With DFT (PBEsol), we obtain for the (100) surface of V7Co (I4/mmm) (4.1 Å film) a theoretical E_gap of 0.00 eV.